DFT results

At the ωB97M-V/SMD//B3LYP-D4 level, F⁻ attack on a TaO(OH)2-OTaO(OH)2 cluster representing Ta2O5 with Ta–O bond rupture in aqueous medium (3 added explicit waters, c(etchant) = 1 mol/L, via initial addition of the new group to the metal) (remark: this method missed its lab check; the metal has fewer neighbors than in many solids, so may react far more easily than its film; the metal may hold too few waters; ωB97M-V's barriers on metals are below measured ones; forms with a further bridge, which can be much lower, were left out) shows a ZPE contribution to ΔG‡ at 25 °C of 1.6 kJ mol⁻¹, a thermal enthalpy term in the activation free energy at 25 °C of -1.9 kJ mol⁻¹ and a contribution of the entropy of activation to ΔG‡ at 25 °C (−TΔS‡) of 2.7 kJ mol⁻¹.